- Au3Ga2Pt [No. 36]: DFT-r2SCAN net moment 0.00 μB/atom
- TiNiSi-type LaPdSn, (101) face: DFT-PBEsol surface energy 0.90 J/m2
- rock-salt SeY [No. 225]: anisotropic Eliashberg theory in r2SCAN superconducting temperature by anisotropic Eliashberg theory in r2SCAN 6.8 K; vs lab value: superconducting temperature 4 K (single crystal)
- HfMg2N2 [No. 164]: r2SCAN+rVV10 shear modulus 71 GPa, Young's modulus 180 GPa
- Pt2PdSi [Cmcm]: the bands' velocities (r2SCAN, with PBEsol's spin-orbit correction) plasma energy in r2SCAN, with any correction for spin-orbit coupling 4.76 eV
- As4Mn5 [No. 36]: r2SCAN+DMFT at 600 K with no U on the anions and a fixed double counting, paramagnetic, from the conductivity under 0.5 eV plasma energy of the conductivity under 0.5 eV by DMFT 3.13 eV
- Bi3In4Pb [No. 140], (310) face: r2SCAN+rVV10 surface energy 0.50 J/m2
- LuPtSn [No. 189]: r2SCAN with the coupling to phonons Sommerfeld coefficient γ in r2SCAN 2.55 mJ/(mol K²)
- La2O6S [No. 15]: Boltzmann equation in the hybrid HSE06 share of the lattice thermal conductivity that is tunnelling between modes at 300 K by the Boltzmann equation in HSE06 10.13 %, ratio of the best direction's lattice thermal conductivity to the worst's at 300 K by the Boltzmann equation in HSE06 1.92, lattice thermal conductivity in its worst direction at 300 K by the Boltzmann equation in HSE06 1.95 W/(m K), mean width of the phonons, as a share of their frequency, at 300 K by the Boltzmann equation in HSE06 2.41 %, mean lattice thermal conductivity in HSE06 at 300 K 3.11 W/(m K)
- O8Sc2V3 [No. 12], (001) face: DFT-r2SCAN work function 3.71 eV
- ordered Cu2Cd0.5Zn0.5SnS4 [No. 111]: strained cells' levels (r2SCAN, without spin-orbit coupling) holes' deformation potential 1.8 eV
- PbS3 [No. 11]: DFT-HSE06 theoretical band gap 1.15 eV
- Mn5O12V4 [No. 15]: r2SCAN+U bulk modulus 168 GPa
- β-O4SiSr2: DFT-r2SCAN density 4.54 g/cm³, energy above competing phases -59 meV/atom, cohesive energy 6.10 eV/atom; vs lab value: O4SiSr2 (orthorhombic, Pnma): density 4.5 g/cm³ (298 K)
- Cs5K4Au [I4/mmm]: DFT-r2SCAN (remark: the magnetic order is undecided) largest atomic moment 0.03 μB, magnetisation 0.00 T, size of the spin polarisation at Fermi level 20 %
- AlCe2Pt6 [No. 164]: DFT-r2SCAN largest atomic moment 0.70 μB, magnetisation 0.00 T, size of the spin polarisation at Fermi level 0.00 %, lead of parallel spins over the best other order -10 meV per magnetic atom
- chalcopyrite GeP2Zn [No. 122]: r2SCANh static permittivity 11.4; vs lab value: static permittivity 11.48 (chalcopyrite)
- B2CRh2Y [No. 139]: DFT-r2SCAN root-mean-square Fermi velocity 5.41 10⁵ m/s, plasma frequency along a 4.78 eV, plasma frequency along b 4.78 eV, plasma frequency along c 4.33 eV
- AsGePZn [No. 24]: r2SCAN's bands fitted to HSE06's (with spin-orbit coupling) band gap of the bands used, in HSE06 with spin-orbit coupling 1.62 eV
- Er4Ge4Li [No. 62]: DFT-r2SCAN energy of formation -0.93 eV/atom
- HoNiO3 [No. 62], (100) face: DFT-r2SCAN surface energy 1.58 J/m2
- NiSe4V2 [No. 12]: r2SCAN+rVV10, from the Fermi surface mean plasma frequency 0.34 eV
- La2O7Sn2 [No. 14]: DFT-r2SCAN net moment 0.00 μB/atom
- FeInLi2O4 [No. 119]: r2SCAN, calibrated isomer shift of ⁵⁷Fe 0.49 mm/s
- MgO4Sc2 [No. 227]: DFT-r2SCAN net moment 0.00 μB/atom
- Tl4SiS4 [P21/c]: DFT-HSE06 theoretical least direct gap 2.65 eV, theoretical band gap with spin-orbit coupling 2.52 eV, density 6.03 g/cm³, energy above competing phases -25 meV/atom; vs lab value: Tl4SiS4 (monoclinic): density 6.59 g/cm³ (calculated from lattice parameters, X-ray); Tl4SiS4 (phase not stated): band gap 2.2 eV
- orthorhombic MnO3Y [No. 62], (121) face: DFT-r2SCAN surface energy 1.32 J/m2
- gamma-Nb4N3 [I4/mmm], (110) surface: DFT-PBEsol surface energy 2.57 J/m2
- FeO6Sr2Ta [No. 14], (110) face: DFT-r2SCAN surface energy 1.28 J/m2
- GaN2Y [No. 26]: DFT-r2SCAN density 5.37 g/cm³, energy above competing phases 216 meV/atom, cohesive energy 5.22 eV/atom
- Ge5Y2 [No. 59]: DFT-r2SCAN energy of formation -0.55 eV/atom
- Fe5C2 [C2/c], (201) surface: DFT-r2SCAN surface energy 2.30 J/m2